Calculated properties

With r²SCAN, we obtain for Sr4GaGe3 (space group Pmm2) a bulk modulus of 40 GPa.